According to LDA, monoclinic Ti2AsPSe8 [C2/m] (remark: doubtful: it includes the strain energy of another functional's geometry) has an energy of mixing ΔE_mix (reference states: TiAsSe4 and TiPSe4, both in space group P2/m) of 1.974 meV per atom.